Calculated properties

Formula; Space group; System; Theory; Remark; Result
NiAl2; No. 139; zinc at the aluminum position (Zn_Al) (10-fold site), 1 out of 20; r2SCAN+SOC; -; substitution energy 0.92 eV
cadmium hexafluorozirconate(001) surface; No. 225; film thickness 8.4 Å; WC; -; ionization energy 9.74 eV
CaIn2SnBi2(110) surface; No. 26; film thickness 8.6 Å; PBEsol; -; "mean distance to the nearest neighbour 3.069 Å; distance between the film's outermost nuclei 8.557 Å; shortest distance between two atoms 2.998 Å"
Sr3NiAg; C2/m; (010) surface, 8.2 Å film; r2SCAN; doubtful: the cells may differ in a second way, such as a distortion that only some of them made, so their differences needn't come from the stated change; work function 2.38 eV
Mg5Pt2; No. 2; neutral magnesium vacancy (V_Mg) (next to 8 Mg and 4 Pt), 28-atom simulation cell; r2SCAN-L; -; density of states within about 0.4 eV of the Fermi level 0.360 states/eV per atom
MgLa2Zn3In4; No. 115; neutral indium vacancy (V_In) (site 1 of 3), supercell size: 30 atoms, reference: pure elements; r2SCAN; -; formation energy 1.57 eV
Sc5AlN6(010) surface; No. 65; film thickness 6.6 Å; r2SCAN; -; surface energy 1.22 J/m2
ordered Ba0.5Sr1.5Au3; No. 38; -; r2SCAN; -; formation energy -0.79 eV/atom